Task: estimate the r²SCAN result for Y2ScInN4 [Pmm2].
Answer: electron band mass 0.32 mₑ

Task: estimate the HISS result for intermetallic Ti3W2 [R-3m, rhombohedral].
Answer: near-Fermi-level density of states (DOS, window half-width ≈ 0.2 eV) 0.485 states/eV per atom

Task: estimate the optB88-vdW result for CoRh2Ni3Zn6 [Immm] (remark: doubtful: it includes the strain energy of another functional's geometry).
Answer: ΔEf -0.2 eV atom⁻¹

Q: What does LDA give for cesium scandium cadmium iodide (CsScCdI6) [P312, trigonal] (remark: without LO-TO splitting)?
A: The highest Γ-point phonon frequency is 228 1/cm.

Task: estimate the HSE06 result for Co2Ni2AsP [Imma, orthorhombic].
Answer: volume per atom 11 Å3/atom

Task: estimate the GGA-PBEsol result for In2Al3AsP4 [R3m, rhombohedral].
Answer: volume per atom 23 Å3/atom

Q: What does HSE06 give for intermetallic Hf2Mn2Al3 [P6/mmm, hexagonal] (remark: not the ground state)?
A: The theoretical energy gap is 0.0 eV.

Task: estimate the PBE0 result for calcium metavanadate [C2/m, monoclinic].
Answer: theoretical direct gap Eg,dir 5.253 eV

Q: What does GFN1-xTB (tight binding) give for Ga4AlPAs4 [R3m, rhombohedral] (-0.75% biaxial strain parallel to (0001))?
A: The volume per atom is 23 Å3/atom.

Task: estimate the r²SCAN result for Al2Ga2N3As [P3m1, trigonal].
Answer: ΔEf -0.6 eV atom⁻¹

Task: estimate the PET-OMAD-S (machine-learned potential) result for Cu3NbSeTe3 [R3m, rhombohedral] (remark: without LO-TO splitting).
Answer: highest Γ-point phonon frequency 291 1/cm

Q: What does r2SCAN+D3(BJ) give for La2SeF2Cl2 [R-3m, rhombohedral] (+2.4% uniaxial strain parallel to [1-100])?
A: The softest optical mode frequency at q = 0 (negative if unstable) is 54.16 1/cm.

Q: What does SevenNet-0 (machine-learned potential) give for intermetallic Ir3Ga2Al [P4/mmm, tetragonal] (-0.75% biaxial strain parallel to (001)) (remark: without LO-TO splitting)?
A: The highest Γ-point phonon frequency is 324 1/cm.

Task: estimate the PET-OMat-S (machine-learned potential) result for intermetallic Rh2ZnIn [P4/mmm, tetragonal] (+2% biaxial strain parallel to (110)).
Answer: softest optical mode frequency at q = 0 (negative if unstable) 103.5 1/cm

Q: What does MACE-MPA-0 (machine-learned potential) give for intermetallic Ba3SrPt4Ni4 [Pmm2, orthorhombic]?
A: The G_Hill is 29.84 GPa, the Young's modulus (Voigt–Reuss–Hill average) is 79.57 GPa, the frequency of the highest optical mode at Γ in the computed cell is 156.3 1/cm, the ΔE_mix vs. Imma SrPtNi and Imma BaPtNi is 9.821 meV atom⁻¹, the Poisson's ratio (Voigt–Reuss–Hill average) is 0.333 and the vL (polycrystal) is 3.384 km s⁻¹.

Task: estimate the GGA-PBEsol result for sodium calcium cadmium arsenide (NaCaCdAs) [F-43m, cubic] (remark: without LO-TO splitting).
Answer: highest Γ-point phonon frequency 182 1/cm

Task: estimate the B3LYP result for Ag2Ga2GeO6 [C2/m, monoclinic].
Answer: theoretical energy gap 2.7 eV

Task: estimate the SevenNet-0 (machine-learned potential) result for LuRhH6 [R-3m] (on the lattice of LaRhH6) (remark: without LO-TO splitting).
Answer: highest Γ-point phonon frequency 1820 1/cm

Q: What does HSE06 give for lithium indium aluminum sulfide (Li2InAlS4) [I-4, tetragonal]?
A: The theoretical energy gap is 4.1 eV.

Task: estimate the GGA-PBEsol result for indium gallium aluminum antimonide (InGa2AlSb4) [P-42m, tetragonal].
Answer: ΔEf -0.1 eV atom⁻¹

Q: What does GGA-PBEsol give for GeSnSSe [Cm, monoclinic]?
A: The directionally averaged hole effective mass (harmonic mean) is 0.235 mₑ, the G_Hill is 21.77 GPa, the Young's modulus (Voigt–Reuss–Hill average) is 53.93 GPa, the Poisson's ratio (Voigt–Reuss–Hill average) is 0.239 and the vL (polycrystal) is 3.401 km s⁻¹.

Task: estimate the GGA-PBEsol result for yttrium scandium carbide (YSc2C2) [P-3m1, trigonal].
Answer: volume per atom 18 Å3/atom

Task: estimate the GGA-PBEsol result for Ga5N4As [I-4m2, tetragonal].
Answer: Debye temperature from elastic wave velocities 477.2 K

Task: estimate the PET-OMat-S (machine-learned potential) result for intermetallic TiNbMoZn [P4mm, tetragonal] (-1% uniaxial strain parallel to [001]).
Answer: volume per atom 16 Å3/atom

Q: What does rVV10 give for Swarts reagent [Ama2, orthorhombic] (P = 1.5 GPa) (remark: doubtful: it relaxed to a cell whose proportions differ from the given one's by over 8%)?
A: The softest optical mode frequency at q = 0 (negative if unstable) is 60.42 1/cm.

Q: What does GGA-PBEsol give for GaBP2 [R3m, rhombohedral] (+1% biaxial strain parallel to (0001))?
A: The softest optical mode frequency at q = 0 (negative if unstable) is 123.4 1/cm, the average κL at room temperature is 45.58 W/m-K, the κL perpendicular to c at room temperature is 46.01 W/m-K, the c-axis phonon thermal conductivity κph at room temperature is 44.73 W/m-K and the average κL at room temperature (isotopically pure) is 49.08 W/m-K.

Task: estimate the LDA result for potassium cadmium antimonide (KCd4Sb3) [P4/mmm, tetragonal] (remark: without LO-TO splitting).
Answer: highest Γ-point phonon frequency 155 1/cm

Q: What does GGA-PBEsol give for Sc4CS2 [Cmmm, orthorhombic]?
A: The near-Fermi-level density of states (DOS, window half-width ≈ 0.2 eV) is 0.562 states/eV per atom, the G_Hill is 63.92 GPa, the Young's modulus (Voigt–Reuss–Hill average) is 155.6 GPa, the Poisson's ratio (Voigt–Reuss–Hill average) is 0.217, the vL (polycrystal) is 7.214 km s⁻¹ and the S-wave velocity of the polycrystalline material is 4.338 km s⁻¹.

Q: What does r²SCAN give for wurtzite magnesium selenide (+0.75% uniaxial strain parallel to [11-20])?
A: The a is 4.214 angstrom, the lattice parameter c is 6.792 angstrom, the theoretical density is 3.267 g/cm^3, the mean nearest-neighbor separation is 2.571 angstrom, the shortest bond length from Se to its first coordination sphere is 2.571 angstrom and the first-shell Se bond distance (max.) is 2.578 angstrom.
Experimentally, unstrained MgSe (hexagonal, P63mc) has a = 4.145, c = 6.723 Å. Experimentally, unstrained MgSe (rock salt, Fm-3m) has a density of 4.2 g/cm³.

Task: estimate the MACE-MPA-0 (machine-learned potential) result for Li2Cd2BrCl5 [P1, triclinic].
Answer: G_Hill 12.09 GPa, Young's modulus (Voigt–Reuss–Hill average) 31.97 GPa, Poisson's ratio (Voigt–Reuss–Hill average) 0.323, vL (polycrystal) 3.605 km s⁻¹, S-wave velocity of the polycrystalline material 1.845 km s⁻¹ and Debye temperature from elastic wave velocities 215.8 K

Task: estimate the GGA-PBEsol result for CaNiAlSi2 [I-4m2].
Answer: incompressibility 102 GPa

Q: What does HSE06 give for tantalum phosphide (Ta3P5) [Cmcm, orthorhombic] (+3% biaxial strain parallel to (010))?
A: The theoretical energy gap is 0.0 eV.